Simulation summary

crystal	space group	theory	shear modulus [GPa]	Young's modulus [GPa]	Poisson ratio	density [g/cm³]	hydrostatic bulk modulus [GPa]	universal anisotropy index
Ba$_5$As$_2$O$_2$	Fmmm	r2SCAN+rVV10	11.0	30.4	0.38	5.02	41.2	7.7
BaLaIn$_2$Sn$_2$	P$\bar{3}$m1	r²SCAN	27.8	68.2	0.23	6.21	40.3	1.4